Calculated properties

## (120) beta-Li3O4V surface
r2SCAN+U+rVV10 results
surface energy per unit area: 0.7 J/m^2

## BaMg2Ga2N4 in P4/m
r2SCANh results
E_form: -0.8 eV per atom

## Hg2HfSe2 (mercury hafnium selenide) in No. 164
r2SCAN+rVV10 results
total magnetic moment per atom: 0.0 μB per atom

## TaS3 (tantalum sulfide) in No. 11, (10-3) slab
r2SCAN+rVV10 results
vacuum work function: 5.0 eV

## BaIrZn in P4/nmm
r²SCAN results
ρ_calc: 9.16 g/cm^3
energy above the lowest-energy combination of other phases: 146 meV per atom
energy of cohesion: 3.76 eV per atom
D(EF): 0.54 per eV per atom

## NaGdTiO4 in Pbcm, (100) surface
r²SCAN results
surface energy per unit area: 0.5 J/m^2

## AuGeAsTe in R3m
r2SCAN+rVV10 results
V/N: 27 Å³/atom

## BaCaCdGa2GeO8 in Pc
r²SCAN results
E_form: -2.2 eV per atom

## CIY in No. 14
rev-vdW-DF2 results
isolated-layer ionization energy IE (work function if metallic): 4.56 eV
work function difference ΔΦ between the two faces of a free-standing layer: 0.00 eV
calculated ΔEg (free-standing 1L − bulk): 0.00 eV
2D magnetization M2D of a freestanding layer: 0 μB per nm²

## V-Al compound VAl12 in No. 176
r²SCAN results
V/N: 16 Å³/atom

## Mn7Sb2Si in No. 107
r²SCAN results
E_form: -0.2 eV per atom

## CaClInS2 in No. 156
HSE06 results
calculated minimum direct energy gap: 2.30 eV
calculated electronic band gap Eg with SOC included: 2.27 eV
ρ_calc: 3.02 g/cm^3
energy above the lowest-energy combination of other phases: 17 meV per atom

## MgSnF6 (magnesium tin fluoride) in No. 163
HSE06 results
calculated minimum direct energy gap: 7.71 eV

## Al2MgO6Si in No. 146
HSE06 results
calculated energy gap: 8.0 eV

## Co-Ir-Zn compound Co8Ir15Zn9 in No. 156
r²SCAN results
remark: the magnetic order is undecided
site magnetic moment (max.): 2.16 μB
magnetic polarization J: 0.00 T
magnitude of the spin polarisation of the Fermi-level density of states: 0.00 %
magnetic energy difference ΔE = E_other − EFM (lowest-energy other order): -1 meV per magnetic atom

## Fe4CoAs2Se2 in Cm
r²SCAN results
V/N: 16 Å³/atom